| Compound | Case | Method | Remark | Result |
|---|---|---|---|---|
| slab model of the antipolar orthorhombic Pbca HfO$_{2}$ (100) surface (free-standing, 6 cation layers) | indexed on a 10.0 × 5.2 × 5.0 Å cell, with 2 × (O replaced by NH) on each face per 26 Å² cell | r2SCAN+rVV10 | not checked against measurements | relative change in interlayer spacing from the bulk value for cation layers 1 and 2 (layer 1 at the surface, mean of the two faces) -5.7 %; relative change in interlayer spacing from the bulk value for cation layers 2 and 3 (layer 1 at the surface, mean of the two faces) -0.3 %; relative change in interlayer spacing from the bulk value for cation layers 3 and 4 (layer 1 at the surface, mean of the two faces) -0.2 % |
| isolated slab with 6 metal-atom layers built from bulk P21/c ZrO$_{2}$ in the (001) orientation | 2×1 cell, bare | r2SCAN+rVV10 | this method missed its lab check | relative change in interlayer spacing from the bulk value for cation layers 1 and 2 (layer 1 at the surface, mean of the two faces) -1.4 %; relative change in interlayer spacing from the bulk value for cation layers 2 and 3 (layer 1 at the surface, mean of the two faces) 1.4 %; relative change in interlayer spacing from the bulk value for cation layers 3 and 4 (layer 1 at the surface, mean of the two faces) 1.4 % |
| unsupported (001) nanosheet comprising 6 cationic layers of orthorhombic Pca21-Hf$_{0.5}$Zr$_{0.5}$O$_{2}$ | polar axis c, Hf and Zr in alternate planes, with 3 H2O taken up on each face and 1 × (H⁺ taken off on the positive face and H⁺ added on the negative face) per 26 Å² cell | r2SCAN+rVV10 | not checked against measurements | percentage change from bulk in the separation of cation layers 1 and 2 (labelled from the positively polarised face) -0.3 %; percentage change from bulk in the separation of cation layers 2 and 3 (labelled from the positively polarised face) -0.5 %; percentage change from bulk in the separation of cation layers 3 and 4 (labelled from the positively polarised face) -0.2 %; percentage change from bulk in the separation of cation layers 4 and 5 (labelled from the positively polarised face) 0.1 %; percentage change from bulk in the separation of cation layers 5 and 6 (labelled from the positively polarised face) -0.8 % |